MACE-MPA-0 (machine-learned potential) run on KLa2TaO6 (space group #14) (remark: doubtful) finished: K_0 = 101 GPa
optB88-vdW run on BaZrS3 (space group #156) finished: K_0 = 63 GPa